Computed values

* amorphous Ta2O5 film surface with an areal OH density of 4.7/nm², (cyclopentadienyl)tris(dimethylamido)hafnium adsorbed, 10 Pa gas pressure, 1.27 nm² cell: transition-state theory on r²SCAN+rVV10 (remark: not checked against measurements; one patch of a glass that a learned potential made; the slab has a lower form) log₁₀ of the equilibrium fractional surface coverage of the undissociated molecule at 250 °C, reactions excluded -0.2
* pristine Rh(111), C atom (in CH3; bonded to 3 H, and to 2 Rh of the surface) of reacted GaMe3 (split into CH3Ga (on Rh) and 2 × CH3 (on Rh)), adsorbate coverage of 1.01 per nm²: RPBE ΔSCF on r²SCAN+rVV10 geometries (remark: not checked against measurements; other products may be lower) C 1s binding energy shift with respect to C bound to 3 H and one Ga in gaseous trimethylgallium after addition of the adsorbate-free substrate's work function -0.73 eV
* c-Si, Ni substitutional, total magnetization (μB): 1 for q = -1, 2 for q = -2: r²SCAN (remark: the spin is unsure; one charge would lose its carrier to a band; such energies were too low in their lab check) vertical emission energy for radiative hole capture at charge state -2 0.77 eV
* Cu self-diffusion along the Σ13 (510)[001] symmetric tilt grain boundary in fcc Cu: GGA-PBEsol (remark: the same calculation in r2SCAN missed its lab check) Q along [001] (formation + migration) 0.41 eV, Q along [1-50] (formation + migration) 1.57 eV